Within LDA, InGa5N6 (No. 8) (uniaxial [001] strain of +2%) is found to have a hole mass (harmonic mean over directions) of 0.433 m_e, an energy relative to the unstrained cell of 4.660 meV/atom and a uniaxial stress, positive in tension of 6.368 GPa.
Y2CdSe4 (No. 227) (under 1 GPa pressure) was studied in RPBE, where its hole mass (harmonic mean over directions) equals 0.357 m_e.
ordered CuIn0.75Ga0.25O2 (No. 10) (under 12 GPa pressure) was studied in GGA-PBE (remark: doubtful), where its hole mass (harmonic mean over directions) equals 1.161 m_e.
Within revTPSS, PbCdSSe (R3m) is found to have a hole mass (harmonic mean over directions) of 0.492 m_e.
K4CdP2 (R-3m) (+1.6% uniaxial strain along [11-20], other dimensions held) was studied in GGA-PBEsol (remark: doubtful), where its hole mass (harmonic mean over directions) equals 2.185 m_e.
TiGeSiO6 (No. 3) (-3% isotropic strain within the (001) plane) was studied in r²SCAN (remark: doubtful), where its hole mass (harmonic mean over directions) equals 2.575 m_e and its energy relative to the unstrained cell equals 13.21 meV/atom.
ordered KTa0.5Nb0.5O3 (No. 25) was studied in WC (remark: doubtful), where its hole mass (harmonic mean over directions) equals 1.465 m_e.
Within mBJ, ZnGeTi2O6 (No. 146) (-2% isotropic strain within the (0001) plane) is found to have a hole mass (harmonic mean over directions) of 2.303 m_e.
Within LDA, a free-standing 2D crystal of ordered W0.5Mo0.5O3 (biaxial in-plane strain ε = +1.6%) is found to have a hole mass (harmonic mean over directions) of 1.205 m_e.
Na6InAuS4 (No. 148) was studied in GGA-PBEsol (remark: doubtful), where its hole mass (harmonic mean over directions) equals 1.024 m_e.
GeSi2N4 (No. 9) (-1% isotropic strain within the (001) plane) was studied in GGA-PBEsol (remark: doubtful), where its hole mass (harmonic mean over directions) equals 1.305 m_e.
ordered Ge0.25Sn0.75O2 (No. 71) was studied in r2SCAN+rVV10, where its hole mass (harmonic mean over directions) equals 1.389 m_e.
Within GGA-PBE, PbGeSeS3 (P1) (on the lattice of SnGeSeS3) is found to have a hole mass (harmonic mean over directions) of 0.698 m_e.
Within rSCAN, ordered Sb0.5P0.5As2Ga2 (No. 8) is found to have a hole mass (harmonic mean over directions) of 0.549 m_e.
MgZnHgTe3 (No. 20) was studied in r2SCAN+D3(BJ)-ATM, where its hole mass (harmonic mean over directions) equals 0.326 m_e.
Within r²SCAN, Ba3CaTa2O9 (No. 194) is found to have a hole mass (harmonic mean over directions) of 2.804 m_e.